Mo (110), bare, reaction MoO2Cl2 → MoO2Cl2* (between the inhibitors) at a full inhibitor layer of trimethoxy(propyl)silane (bound by Si(nPr)(OMe)3 → SiC5H13O2* + CH2O* + ½ H2; 2.0 per nm²), 1.54 nm² cell
functional: optB88-vdW//r2SCAN+rVV10
remark: not checked against measurements; the top may be a constrained point on the way into the layer
transition-state energy (relative to the separated reactants): -1.10 eV

non-crystalline SiCN hydrogenated to 39 at.% H (cell formula Si36N22C28H54), reaction Si-H + HBr → Si-Br + H2 of one molecule with one Si-H bond, at one 1.5 Å bond picked for a low transition state, with the attacked Si bonded to 1 H, 1 N and 2 C, and the leaving H to 1 Si
functional: rev-vdW-DF2 on r2SCAN+rVV10 geometries
remark: barely checked against measurements; the glass is a bond-switching model; probably about 0.2 eV too low, to judge by coupled cluster on molecules; the highest of 2 saddles
transition-state energy (relative to the free gas and the empty glass): 0.32 eV
activation barrier (from the molecule's lowest state beside the bond): 0.66 eV

amorphous SiO2 with 4.1 OH/nm², reaction [C4H10O2Si]H* + RuO4 → [C4H10O2Si]ORuO2(OH)* at a full inhibitor layer of butyltrihydroxysilane (bound by Si(nBu)(OH)3 + H* → SiC4H11O2* + H2O; 2.8 per nm²), less one molecule per cell,, 1.45 nm² cell
functional: optB88-vdW//r2SCAN+rVV10
remark: not checked against measurements; an unconfirmed saddle; one patch of a glass that a learned potential made; the slab has a lower form
transition-state energy (relative to the separated reactants): 0.44 eV
activation barrier (from the adsorbed state): 1.18 eV

amorphous SiBCN with 8 at.% H (Si28B24N54C8H10 model), reaction Si-N + HF → Si-F + H-N of one molecule with one Si-N bond, mean over 2 typical bonds
functional: r2SCAN+rVV10
remark: barely checked against measurements; the glass is a bond-switching model; this glass's gap and easiest reactions may be those of defects; probably about 0.2 eV too low, to judge by coupled cluster on molecules; many such bonds gave no path; the molecule may have easier ways to react; at some sites the attacked bond doesn't fully break
transition-state energy (relative to the free gas and the empty glass): 0.82 eV
activation barrier (from the molecule's lowest state beside the bond): 1.03 eV